DFT results

Q: What does r²SCAN+rVV10 give for wurtzite-type AlN with magnesium substituted on 16.7% and tantalum on 8.33% of the cation sites ((0001) film, +3% biaxial strain, one Al36Mg8Ta4N48 SQS)?
A: The effective coordination number of N is 3.8 and the mean bond distance of N to its bonded neighbours is 1.941 Å.